We ran r2SCAN on SnCu4O5 (#87) and found that its E_form is -0.8 eV/atom.
When AuNa3Te2 (#214) is calculated with r2SCAN, the E_form is -0.9 eV/atom.
We ran SCAN on Ag4FeSc5 (#123) (remark: doubtful: it includes the strain energy of another functional's geometry) and found that its E_form is -0.3 eV/atom.
When Ga12Zr (#225) is calculated with HSE06, the E_form is 0.3 eV/atom.
We ran PBEsol on TiGe3 (#63) and found that its E_form is -0.3 eV/atom.
When Au4Cu5Sc (#12) is calculated with r2SCAN, the E_form is -0.2 eV/atom.
When HfMgO3 (#99) is calculated with r2SCAN, the E_form is -3.2 eV/atom.
We ran GAM on C10H8Br2F2Sb2Pt (P-1) (remark: doubtful: it includes the strain energy of another functional's geometry) and found that its E_form is -0.1 eV/atom.